First-principles data

Crystal; Case; Method; Remark; Result
atomic N adsorbed on AlN(10-10), with one NH2 on each top Al and one H on each top N; coverage 1.08 per nm²; HSE06-D3//r²SCAN+rVV10; "not checked against measurements; at best metastable, as a reacted form is lower in r2SCAN+rVV10"; "energy of adsorption, negative when adsorption is favorable -0.11 eV; E_ads (vs. ½ N2) 4.79 eV"
HF adsorbed on Si-terminated IrSi(011) (axes b < a < c) precovered with 5.1 F per nm²; 1.57 nm² cell; r²SCAN+rVV10//rev-vdW-DF2; the same calculation in rev-vdW-DF2 missed its lab check on clean surfaces; "Ead (negative = bound) -0.39 eV; change in E_ads with respect to the pristine surface (positive = less strongly bound) 0.00 eV"